Formula  Space group  Case  Functional  Remark  Result  lab value
ordered GeSe$_{0.75}$Te$_{0.25}$  P2$_1$/m  two-dimensional crystal, 1-layer slab  DFT (LDA)  doubtful: it relaxed to a cell whose proportions differ from the given one's by over 8%  cleaving energy 0.4 J m-2  -
WTa$_2$Se$_2$Te$_4$  P3m1  substitutional As impurity at the Se site (As$_{Se}$) (site 1 of 2), 1-in-8 replacement  r2SCAN+rVV10  doubtful: the cells may differ in a second way, such as a distortion that only some of them made, so their differences needn't come from the stated change  energy of substitution 1.1 eV  -
Cd4 Hg2 S1 Se1 Te4  C222, orthorhombic  -  SG4  -  volume 32 Å^3/atom  -
Sc4NiCu2Ga  R-3m  -  PET-OMat-S (machine-learned potential)  -  Hill-averaged shear modulus G$_H$ 39.07 GPa; E$_{Hill}$ 102.3 GPa; elastic stiffness c11 147.2 GPa; elastic stiffness c12 70.23 GPa; elastic stiffness c13 50.82 GPa; elastic stiffness c33 164.8 GPa  -
Rh$_2$Sb  Pnma  -  N12  doubtful: it includes the strain energy of another functional's geometry  ΔH$_f$ -0.5 eV/atom  -
Zr4PtCu  P4/mmm  Co substituting for Pt, 1 in 4  DFT-r2SCAN  -  unit-cell edge length a 3.278 Å; unit-cell edge length c 10.93 Å; average nearest-neighbor distance at the 8-coordinate dopant site 2.849 Å; relative change in volume per atom -0.761 %  -
Ba$_2$CP$_2$Br$_2$  C2/m  -  vdW-DF3-opt2  -  volume 33 Å^3/atom  -
Ga$_8$P$_3$As$_4$Sb  Pm  neutral Ga vacancy (V$_{Ga}$) (site 3 of 8), supercell size: 32 atoms, reference: pure elements  rev-vdW-DF2  doubtful: it includes the strain energy of another functional's geometry  ΔE$_f$ 2.0 eV  -
MnCa$_2$I$_6$  -  substitutional Te impurity at the I site (Te$_{I}$) in a sheet, 1-in-24 replacement  vdW-DF-C09  doubtful  EA 5.4 eV  -
In$_2$La$_6$N (111)  Fm$\bar{3}$m  17.5 Å thick film  DFT-r2SCAN  -  workfunction 3.0 eV  -
CsBr$_3$ (11$\bar{2}$0)  R$\bar{3}$m  6.4 Å thick film  HISS+SOC  -  calculated smallest valence-to-conduction band gap at the same k-point 3.818 eV  -
L12 InPt$_3$  -  substitutional Ti impurity at the In site (Ti$_{In}$), 1-in-8 replacement  DFT-PBEsol  doubtful  energy of substitution -2.5 eV  -
V$_4$Sr$_6$AsO$_{15}$  R3m  -  DFT-HSE06  -  calculated max. energy gap near E$_F$ 1.898 eV; maximum local spin moment 0.391 μ_B  -
Ba1 Ca1 O6 Sn2  Pmn2$_{1}$, no. 31  -  HISS  -  calculated max. energy gap near E$_F$ 4.336 eV; calculated E$_{LUMO}$ − E$_{HOMO}$ 4.336 eV  -
AuPd$_2$Ba (10$\bar{1}$0)  R$\bar{3}$m  6.7 Å thick film  DFT-HSE06  -  calculated E$_{gap}$ 0.0 eV  -
Sn$_3$In$_5$Au$_4$  Cm  substitutional Cd impurity at the In site (Cd$_{In}$) (site 3 of 5), 1-in-15 replacement  r2SCAN+SOC  doubtful: it includes the strain energy of another functional's geometry  energy of substitution 0.0 eV  -
Zr6NO  R32  C substituting for O, 1 in 4  r2SCAN+D3(BJ)-ATM  doubtful: a label or description may not fit the structure that was computed  energy of substitution 4.2 eV  -
Sn3SeTe2  P-3m1  (11-20) surface, 4.4 Å film  revTPSS  -  VBM depth below vacuum 4.7 eV  -
NiCoFe$_3$  R3m  -  DFT-PBEsol  not the ground state  ΔH$_f$ 0.1 eV/atom  -
AuCu3-type Tl$_3$Tb  -  -  LDA+U  not the ground state; doubtful: the cells may be in different spin or electronic states, so their differences needn't come from the stated change  D(E) averaged from about 0.2 eV below to about 0.2 eV above E$_F$ 1.983 states/eV per atom; spin polarisation of the electronic states near the Fermi level -78.77 %; maximum local spin moment 5.838 μ_B  -
Ge$_3$Se$_4$ (010)  C2/m  7.4 Å thick film  DFT-PBEsol  -  specific surface energy 0.3 J m-2  -
CuO  P42/mmc  Pd substituting for Cu, 5% Pd  DFT-r2SCAN  -  D(E) averaged from about 0.4 eV below to about 0.4 eV above E$_F$ 0.556 states/eV per atom  -
Pb$_2$ZnPt$_3$  Cmcm  -  DFT-PBEsol  -  calculated E$_{gap}$ 0.0 eV  -
Al$_2$ZnW (100)  I$\bar{4}$m2  3.7 Å thick film  DFT-r2SCAN  -  D(E) averaged from about 0.2 eV below to about 0.2 eV above E$_F$ 0.539 states/eV per atom  -
Zn$_2$CdMgSe$_4$ (010)  Cm  6.2 Å thick film  r2SCAN+D3(BJ)-ATM  -  VBM depth below vacuum 6.0 eV  -
rutile (TiO$_2$)  -  (001) slab, 7.4 Å thick film  DFT-r2SCAN  -  specific surface energy 1.9 J m-2  TiO2 (rutile, P42/mnm): mean surface energy = 2.2 J/m² (surface enthalpy)
CuAgB2C8N8  F-43m  -  SCAN+rVV10  -  volume 17 Å^3/atom  -
Ag$_8$Rh (100)  I4/mmm  8.5 Å thick film  HSE12s  doubtful  workfunction 4.0 eV  -
Zn$_2$Cd$_2$MgS$_5$  Imm2  -  DFT-r2SCAN  -  calculated smallest valence-to-conduction band gap at the same k-point 2.181 eV  -
Mo$_5$V$_2$  C2/m  -  DFT-PBEsol  -  volume 15 Å^3/atom  -
Pd2Se3  -  neutral Se-on-Pd antisite in a sheet, 20-atom cell, Pd-rich  DFT-r2SCAN  -  ΔE$_f$ 2.6 eV  -
ReIr4  I4/m  -  DFT-r2SCAN  -  compression modulus 380 GPa  -